Calculated properties

Formula & Space group & Functional & Average volume per atom [Å³ per atom] \\
\hline
ordered Sc₀.₂₅Ga₀.₂₅Al₀.₅N & P3m1 & r2SCAN meta-GGA & 11.6 \\